SnS-type SnGeSeTe monolayer with an upper Ge–Te sublayer and a lower Sn–Se sublayer, polar initial guess, then relaxed by r²SCAN+rVV10 (remark: not checked against measurements) → in-plane lattice constant along armchair 4.477 Å, lattice period along the zigzag axis 4.184 Å, thickness d (outermost atomic plane to outermost atomic plane) 2.87 Å, in-plane polar displacement of the cations along the armchair (AC) direction 0.358 Å, in-plane 2D polarization 346 pC/m, ΔV (vacuum above minus vacuum below) -0.340 V
an SnS-type monolayer of Pb2SeTe (Pb and Se above, Pb and Te below), relaxed from a polar start by DFT (LDA) (remark: not checked against measurements; it has no polar well) → in-plane lattice constant along armchair 4.411 Å, lattice period along the zigzag axis 4.409 Å, thickness d (outermost atomic plane to outermost atomic plane) 3.09 Å, in-plane polar displacement of the cations along the armchair (AC) direction 0.028 Å, ΔV (vacuum above minus vacuum below) 0.078 V
2D Si2SSe (SnS prototype), top Si+S, bottom Si+Se, polar initial guess, then relaxed by r²SCAN+rVV10 (remark: not checked against measurements; another form is lower than the polar one) → in-plane lattice constant along armchair 4.786 Å, lattice period along the zigzag axis 3.438 Å, thickness d (outermost atomic plane to outermost atomic plane) 2.52 Å, in-plane polar displacement of the cations along the armchair (AC) direction 0.799 Å, ΔV (vacuum above minus vacuum below) -0.038 V